DFT results

orthorhombic Ga₅Zn₅SbAs₄S₅ (space group Pmm2), carriers: holes by HSE06 with spin-orbit coupling where it matters, at 300 K => valence-band DOS effective mass m_d* from HSE06 0.56 m_0
IrSiSe (space group P21/c), carriers: holes by HSE06 with spin-orbit coupling where it matters, at 300 K => valence-band DOS effective mass m_d* from HSE06 0.74 m_0
Ba4Sr4PbFe4Hf2O16Br6 (space group P-4m2), carriers: holes by HSE06 with spin-orbit coupling where it matters, at 300 K (remark: without spin-orbit coupling) => valence-band DOS effective mass m_d* from HSE06 0.61 m_0
trigonal Tl₆Ge₂O₇ (space group P-3) by HSE06 => valence-band DOS effective mass m_d* from HSE06 1.85 m_0, n-type DOS effective mass m_d* at the HSE06 level 0.44 m_0, valence band complexity factor N_v*K* from HSE06 2.1, hole mass m_h along the lowest-mass direction with the HSE06 hybrid functional 0.80 m_0, HSE06 hole effective mass along the heaviest direction 7.66 m_0, minimum vertical separation between the two highest valence bands near the VBM (HSE06) 0.54 eV
rhombohedral AgBiSe2 (space group R-3m) by HSE06 with spin-orbit coupling where it matters, at 300 K => valence-band DOS effective mass m_d* from HSE06 1.26 m_0, n-type DOS effective mass m_d* at the HSE06 level 0.31 m_0
tetragonal Al₂GeSe (space group P-4m2) by HSE06 with spin-orbit coupling where it matters, at 300 K => valence-band DOS effective mass m_d* from HSE06 0.57 m_0
tetragonal ZrNb₂WO₂₀As₄ (space group P4), carriers: holes by HSE06 with spin-orbit coupling where it matters, at 300 K => valence-band DOS effective mass m_d* from HSE06 4.47 m_0
monoclinic Ga₄InZn₃Cd₂As₅S₅ (space group Pm) by HSE06 with spin-orbit coupling where it matters, at 300 K => valence-band DOS effective mass m_d* from HSE06 0.60 m_0
chalcopyrite CdGeP₂, carriers: holes by HSE06 with spin-orbit coupling where it matters, at 300 K => valence-band DOS effective mass m_d* from HSE06 0.34 m_0
tetragonal ZrNbMoO₁₀As (space group P4₂), carriers: holes by HSE06 with spin-orbit coupling where it matters, at 300 K => valence-band DOS effective mass m_d* from HSE06 4.51 m_0
tetragonal Mg₇Na₂K₅H₈F₁₃ (space group P-4m2), carriers: holes by HSE06 with spin-orbit coupling where it matters, at 300 K => valence-band DOS effective mass m_d* from HSE06 1.10 m_0
rock-salt PbSe (space group Fm-3m) by HSE06 => valence-band DOS effective mass m_d* from HSE06 0.16 m_0, valence band complexity factor N_v*K* from HSE06 3.0, hole mass m_h along the lowest-mass direction with the HSE06 hybrid functional 0.07 m_0, HSE06 hole effective mass along the heaviest direction 0.07 m_0, minimum vertical separation between the two highest valence bands near the VBM (HSE06) 1.58 eV, assured HSE06 complexity factor for holes 3.0
InS (space group Immm) by HSE06 with spin-orbit coupling where it matters, at 300 K => valence-band DOS effective mass m_d* from HSE06 3.41 m_0
γ-GeTe by HSE06 with spin-orbit coupling where it matters, at 300 K => valence-band DOS effective mass m_d* from HSE06 0.21 m_0
LiGa3Sb2S2 (space group P-4m2), carriers: holes by HSE06 with spin-orbit coupling where it matters, at 300 K => valence-band DOS effective mass m_d* from HSE06 0.33 m_0
triclinic VHgAg₃O₄ (space group P1), carriers: holes by HSE06 with spin-orbit coupling where it matters, at 300 K => valence-band DOS effective mass m_d* from HSE06 0.97 m_0